Mg2Al3InO8 (Cm) | HSE06 | wavenumber of the lowest-lying optical phonon at the Brillouin zone centre (negative if imaginary) 44.66 cm^-1
MgTiRuIr (F-43m), +2% biaxial strain in the (111) plane, other dimensions held | HSE06 | wavenumber of the lowest-lying optical phonon at the Brillouin zone centre (negative if imaginary) 160.4 cm^-1
Mn2FeZn (P4/mmm) | PBEsol | wavenumber of the lowest-lying optical phonon at the Brillouin zone centre (negative if imaginary) 121.0 cm^-1
scheelite scandium orthovanadate | PBEsol | wavenumber of the lowest-lying optical phonon at the Brillouin zone centre (negative if imaginary) 173.7 cm^-1